First-principles data

Within PW91, Ge₂SSe in C2/m is found to have a ΔEf of -0.32 eV atom⁻¹. Within SevenNet-0 (machine-learned potential), La₃Au₄ in R3̄ is found to have a minimum optical phonon frequency ω_min at the Γ point (imaginary modes negative) of 34.76 cm-1. rutile hafnium oxide in P4₂/mnm (ε_biax = +1.6% in the (001) plane, all other strains zero) was studied in DFT (LDA), where its directionally averaged hole effective mass (harmonic mean) equals 2.003 m_0, its E_strain equals 8.660 meV atom⁻¹ and its average in-plane normal stress (+ tensile, − compressive) equals 7.484 GPa. Within DFT-PBE, CoAu₂InSn in P3m1 is found to have a volume of 21.0 Å3/atom. Within DFT-PBE, a sheet of CoNiBr4 is found to have a magnetic moment per atom of 0.82 Bohr magnetons per atom. Ge₂Si₅C₅ in P3m1 (under an applied pressure of 2 GPa) was studied in GFN1-xTB (tight binding) (remark: doubtful: it relaxed to a cell whose proportions differ from the given one's by over 8%), where its DOS within ~0.4 eV of EF equals 0.236 states/eV per atom. Heusler Co2MnSb in Fm-3m was studied in DFT-PBEsol (remark: doubtful), where its DOS within ~0.2 eV of EF equals 0.527 states/eV per atom and its spin polarization near the Fermi level equals -15.11 %. BST50 (BaSrTi₂O₆) in P4/mmm (ε_[001] = +0.8%, uniaxial) was studied in PET-MAD-S 1.6 (machine-learned potential), where its volume equals 12.4 Å3/atom.